DFT results

r2SCAN on HSE06 geometries gives a pair made of a Hf-on-Zr substitution and a Ti-on-Zr substitution in m-O₂Zr (charge -2, spin 1, about C1 symmetry, nucleus: O with 2 Zr at 2.11 to 2.20 Å, 1 Hf at 2.12 Å and 1 Ti at 2.31 Å, 2.31 Å from the atom with the most spin) (remark: in a test radical the isotropic part was over 25% off the all-electron value) an a_iso(¹⁷O) of 0.14 MHz and an electron–nuclear dipolar coupling constant T for ¹⁷O (A∥ = A_iso + 2T) of 0.42 MHz.
HSE06 gives a pair made of an In-on-Hf substitution and a N-on-O substitution in monoclinic HfO₂ (P2₁/c) (charge -1, spin 1/2, on the O site with 3 Hf at a mean 2.08 Å, about C1 symmetry, nucleus: O with 3 Hf at 2.04 to 2.14 Å, 2.81 Å from the atom with the most spin) (remark: this charge is never the stable one) an a_iso(¹⁷O) of -8.66 MHz, an electron–nuclear dipolar coupling constant T for ¹⁷O (A∥ = A_iso + 2T) of -5.07 MHz, an electric quadrupole interaction constant eQV_zz/h of O-17 of -0.68 MHz, an asymmetry parameter η of 0.51, a local spin population from Voronoi analysis of 0.030 electrons and a s-orbital spin population in the atom's PAW sphere of 0.001 electrons.
DD-PBE0 on HSE06 geometries predicts that a pair made of a F-on-O substitution and a Ga-on-Hf substitution in HfO₄Zr (Pc) (polar orthorhombic phase, Hf and Zr in alternate (001) planes, charge +1, spin 1/2, on the O site with 2 Hf and 1 Zr at a mean 2.11 Å, about C1 symmetry, nucleus: O with 1 Hf at 2.05 Å and 2 Zr at 2.05 to 2.17 Å, 2.76 Å from the atom with the most spin) (remark: a lower, rearranged state exists) has an a_iso(¹⁷O) of -7.31 MHz, an electron–nuclear dipolar coupling constant T for ¹⁷O (A∥ = A_iso + 2T) of -6.09 MHz, an electric quadrupole interaction constant eQV_zz/h of O-17 of -1.45 MHz and a local spin population from Voronoi analysis of 0.033 electrons.
DD-PBE0 on HSE06 geometries gives a pair made of a F-on-O substitution and an Y-on-Hf substitution in hafnon (HfO₄Si) (charge -1, spin 1/2, about Cs symmetry, nucleus: O with 1 Si at 1.64 Å and 2 Hf at 2.12 to 2.18 Å, 2.88 Å from the atom with the most spin) (remark: this charge is never the stable one) an a_iso(¹⁷O) of -65.9 MHz, an electron–nuclear dipolar coupling constant T for ¹⁷O (A∥ = A_iso + 2T) of -7.65 MHz, an electric quadrupole interaction constant eQV_zz/h of O-17 of -2.70 MHz and a local spin population from Voronoi analysis of 0.068 electrons.
PBEsol on HSE06 geometries predicts that a pair made of a Li-on-Zn substitution and an O-site vacancy in OZn (charge 0, spin 1/2, about Cs symmetry, nucleus: O with 4 Zn at 1.93 to 1.99 Å, 4.56 Å from the atom with the most spin) (remark: this charge is never the stable one) has an a_iso(¹⁷O) of -13.3 MHz, an electron–nuclear dipolar coupling constant T for ¹⁷O (A∥ = A_iso + 2T) of -2.36 MHz, an electric quadrupole interaction constant eQV_zz/h of O-17 of -1.00 MHz and a local spin population from Voronoi analysis of 0.017 electrons.
PBEsol on HSE06 geometries predicts that a Cd-on-Si substitution in α-quartz O₂Si (charge +2, spin 2, about C2 symmetry, nucleus: O with 1 Si at 1.68 Å and 1 Cd at 2.13 Å, with the most spin, mean of 4 alike) (remark: a lower, rearranged state exists; the ground state is unsure) has an a_iso(¹⁷O) of -5.14 MHz, an electron–nuclear dipolar coupling constant T for ¹⁷O (A∥ = A_iso + 2T) of -21.8 MHz, an electric quadrupole interaction constant eQV_zz/h of O-17 of -7.86 MHz and a local spin population from Voronoi analysis of 0.679 electrons.
r2SCAN on HSE06 geometries gives C on Al's site next to Si on Al's site in α-Al2O3 (R-3c) (charge +1, spin 1/2, about C3 symmetry, nucleus: O with 4 Al at 1.84 to 1.96 Å, 2.57 Å from the atom with the most spin, mean of 3 alike) (remark: in a test radical the isotropic part was over 25% off the all-electron value) an a_iso(¹⁷O) of -7.93 MHz and an electron–nuclear dipolar coupling constant T for ¹⁷O (A∥ = A_iso + 2T) of -2.98 MHz.
r2SCAN on HSE06 geometries predicts that a Co-on-Ti substitution in rutile O₂Ti (charge +1, spin 1, about C1 symmetry, nucleus: O with 3 Ti at 1.93 to 1.98 Å, 2.81 Å from the atom with the most spin) (remark: this charge is never the stable one; in a test radical the isotropic part was over 25% off the all-electron value) has an a_iso(¹⁷O) of -2.39 MHz and an electron–nuclear dipolar coupling constant T for ¹⁷O (A∥ = A_iso + 2T) of -1.96 MHz.
HSE06 predicts that a vanadium-on-Ga substitution in monoclinic Ga₂O₃ (charge +1, spin 1/2, on the Ga site with 6 O at a mean 2.00 Å, about Cs symmetry, nucleus: O with 2 Ga at 1.87 to 2.01 Å and 1 V at 1.88 Å, 1.88 Å from the atom with the most spin, mean of 2 alike) has an a_iso(¹⁷O) of 5.39 MHz, an electron–nuclear dipolar coupling constant T for ¹⁷O (A∥ = A_iso + 2T) of -5.09 MHz, an electric quadrupole interaction constant eQV_zz/h of O-17 of 3.01 MHz, an asymmetry parameter η of 0.72, a local spin population from Voronoi analysis of 0.004 electrons and a s-orbital spin population in the atom's PAW sphere of -0.001 electrons.
HSE06 predicts that a Mn-on-La substitution in A-type La₂O₃ (charge 0, spin 2, about C1 symmetry, nucleus: O with 1 Mn at 1.93 Å and 4 La at 2.72 to 2.89 Å, 1.93 Å from the atom with the most spin) has an a_iso(¹⁷O) of -0.83 MHz, an electron–nuclear dipolar coupling constant T for ¹⁷O (A∥ = A_iso + 2T) of 3.13 MHz, an electric quadrupole interaction constant eQV_zz/h of O-17 of -3.45 MHz, an asymmetry parameter η of 0.44 and a local spin population from Voronoi analysis of 0.022 electrons.